Calculated properties

Mg<sub>4</sub>SSe<sub>3</sub> (space group P-43m, No. 215) by SCAN => excess enthalpy over a mechanical mixture of F-43m MgSe and F-43m MgS 5.074 meV atom⁻¹